First-principles data

compound, symmetry, theory, remark, mixing energy relative to Ag2HgSnSe4 and Ag2HgSnS4 in the Pmn21 structure [meV atom⁻¹]
Ag4Hg2Sn2Se3S5, "P1, No. 1", MS-PBEl, doubtful: it includes the strain energy of another functional's geometry, 1.300